Formula; Symmetry; System; Functional; Calculated VBM–CBM gap [eV]
trigonal SrMgCu2As2; #164; -; DFT (PBEsol); 0.0
Pt3Cu4Sn; C2/m; -; hybrid DFT (HSE06); 0.0
tetragonal URuSn5; #123; -; HSEsol; 0.0
HfTiCo2B6; C2/m; -; hybrid DFT (HSE06); 0.0
monoclinic ZrWS3Se; #6; uniaxial strain ε = +3% along [001]; hybrid DFT (HSE06); 0.0
triclinic C8H8N18O8; #2; -1% (001) biaxial strain; PBE0; 3.7
tetragonal Nb2FeNi9; #123; -; HISS; 0.0
InNbO4; P2/c; -; MGGAC; 4.1